Computed values

## monoclinic Zr5MoN6 (C2/m)
r2SCAN results
light transmittance τ_v of a 10 nm layer: 29 %
spectral extent of optical hyperbolicity: 0.10 eV
mean interband ε″ (800–2500 nm): 32

## monoclinic C8H10CdClN5O2S2 (P21)
r2SCAN+rVV10 shifted to the HSE06 gap results
E_onset (direct absorption, α = 1/μm): 3.31 eV
calculated absorption edge offset above E_g: 0.04 eV
E_onset (direct absorption, α = 10/μm): 3.51 eV
linear absorption coefficient (direct transitions, 589 nm): 0.00 per μm
ideal solar cell efficiency for a 0.5 μm thick absorber with direct absorption only: 2.2 %

## Bi2NiAlO6 (R3)
HSE06 results
largest magnitude of the magnetisation integrated over one Ni-centred atomic sphere: 1.72 Bohr magnetons
largest magnitude of the magnetisation integrated over one O-centred atomic sphere: 0.23 Bohr magnetons

## tetragonal ZrV2Al4 (I4/mmm)
r2SCAN results
R(450 nm): 47 %
R(550 nm): 55 %
R(633 nm): 51 %
R(650 nm): 51 %